Calculated properties

Crystal  Symmetry  Case  Method  Remark  Result
hexagonal GaN  -  complex formed by calcium substituting for gallium and hydrogen in an interstitial position, charge 0, Cs symmetry, local vibrational mode: the 3rd highest of 4, a bend or wag of H across its bond to N  r2SCAN  -  share of the mode's kinetic energy (on the defect's H) 0.96; angle of the motion from the c axis (for the defect's H) 87 degrees
diamond cubic Si  Fd-3m  Sb on Si's site next to interstitial C, charge +1, Cs symmetry, local vibrational mode: the 2nd highest of 3, mainly a stretch of Si-C  r2SCAN  -  share of the mode's kinetic energy (on the defect's C) 0.76; share of the mode's kinetic energy (on a Si 1.73 Å from the defect's C) 0.21; share of the mode's kinetic energy (on a Si 1.81 Å from the defect's C) 0.03; angle of the motion from a ⟨100⟩ direction (for the defect's C) 26 degrees
m-HfO2  -  complex formed by carbon substituting for oxygen and yttrium substituting for hafnium, charge +3, at a 3-fold site of O, C1 symmetry, local vibrational mode: the 2nd highest of 2  r2SCAN  -  share of the mode's kinetic energy (on the defect's C) 0.55; share of the mode's kinetic energy (on an O 1.29 Å from the defect's C, the higher in share of 2 such) 0.36; share of the mode's kinetic energy (on an O 1.29 Å from the defect's C, the lower in share of 2 such) 0.09
4H-SiC  -  complex formed by a carbon self-interstitial and a carbon self-interstitial, 4H polytype, charge 0, Cs symmetry, local vibrational mode: the 2nd highest of 7, shared by the defect's C and C  r2SCAN  -  share of the mode's kinetic energy (on one of the defect's two C) 0.41; share of the mode's kinetic energy (on the other of the defect's two C) 0.41; share of the mode's kinetic energy (on a C 1.42 Å from the defect's C) 0.09; share of the mode's kinetic energy (on a C 1.44 Å from the defect's C) 0.03; share of the mode's kinetic energy (on a Si 1.71 Å from the defect's C) 0.03; share of the mode's kinetic energy (on a Si 1.75 Å from the defect's C) 0.02
beta-Si3N4  P63/m, No. 176  complex formed by hafnium substituting for silicon and magnesium substituting for silicon, charge 0, C1 symmetry, local vibrational mode: the 4th highest of 4, mostly of atoms other than the defect's Mg, in a phonon gap  r2SCAN  may lie within the host's longitudinal optical band  share of the mode's kinetic energy (on a nearby N) 0.44; share of the mode's kinetic energy (on an N 2.10 Å from the defect's Mg) 0.32
α-quartz SiO2  P3221  C on Si's site next to F on O's site, charge 0, C1 symmetry, local vibrational mode: the 4th highest of 4, in a phonon gap  r2SCAN  may lie within the host's longitudinal optical band  share of the mode's kinetic energy (on an O 1.37 Å from the defect's C) 0.36; share of the mode's kinetic energy (on a nearby Si, the higher in share of 2 such) 0.30; share of the mode's kinetic energy (on the defect's C) 0.12; share of the mode's kinetic energy (on a nearby Si, the lower in share of 2 such) 0.06; share of the mode's kinetic energy (on an O 1.35 Å from the defect's C) 0.05; share of the mode's kinetic energy (on an O 1.38 Å from the defect's C) 0.03